Simulation summary

| Compound | System | Theory | Result |
|---|---|---|---|
| the second intermediate in the aqueous oxidation of the Ge-Si bond of GeH(OH)2-SiH3 (a cluster model of SiGe) by H2O2 with HF | 3 further explicit waters, etchant at 1 mol/L, its parts already together, multistep oxidation; at this point: with the bond broken and nothing in its place | ωB97M-V/SMD//B3LYP-D4 | intrinsic atomic orbital charge on the central Ge 0.47 e; intrinsic atomic orbital charge on the leaving Si 1.07 e |
| the second transition state in the aqueous cleavage of the Ge-Ge bond of Ge(GeH3)2(OH)-GeH3 (a cluster model of germanium) by HF2⁻ with NH4⁺ | 3 further explicit waters, etchant at 1 mol/L, its parts already together, direct path with no adduct; at this point: 2 H transfers | ωB97M-V/SMD//B3LYP-D4 | intrinsic atomic orbital charge on the central Ge 0.91 e; intrinsic atomic orbital charge on the leaving Ge -0.24 e |
| first intermediate in the aqueous oxidation of the Ge-Si bond of Ge(OH)F2-SiH3 (a cluster model of SiGe) by peracetic acid | 3 further explicit waters, etchant at 1 mol/L, multistep oxidation; at this point: with the bond broken and nothing in its place | ωB97M-V/SMD//B3LYP-D4 | intrinsic atomic orbital charge on the central Ge 0.93 e; intrinsic atomic orbital charge on the leaving Si 1.00 e |
| TS3 for Ge–Si bond cleavage in Ge(SiH$_{3}$)(OH)$_{2}$-SiH$_{3}$ (SiGe cluster model) by aqueous OH⁻ | 1 further explicit water, etchant at 1 mol/L, associative path; at this point: H transfer | ωB97M-V/SMD//B3LYP-D4 | intrinsic atomic orbital charge on the central Ge 1.30 e; intrinsic atomic orbital charge on the leaving Si -0.01 e |